Q: What does r²SCAN+rVV10 with HSE06 band edges give for a Sn-on-S antisite defect in SnSr2S4 in Ama2 (8c site (0.05, 0.27, 0.16), most favorable growth conditions for this defect)?
A: The formation energy (charge +4, Fermi level at VBM) is -1.57 eV, the formation energy (charge +3, Fermi level at VBM) is -1.79 eV, the formation energy (charge +2, Fermi level at VBM) is -1.22 eV, the formation energy (charge +1, Fermi level at VBM) is 1.07 eV, the formation energy (charge 0, Fermi level at VBM) is 3.09 eV and the formation energy (charge -1, Fermi level at VBM) is 5.59 eV.

Q: What does r2SCAN give for a (101)-oriented surface of GaPt3 in I4/mcm (top layer Pt, then PtGa)?
A: The surface energy per unit area is 1.64 J m⁻².

Task: estimate the r²SCAN with HSE06 band edges result for copper thiophosphate (Cu3PS4) in Pmn21.
Answer: p-type pinning level above the valence band edge -1.15 eV and depth of the n-type pinning level below EC 1.10 eV

Q: What does r2SCAN give for the (0001) surface of Li5In4 in P-3m1 (ending in Li over In)?
A: The surface energy per unit area is 0.58 J m⁻².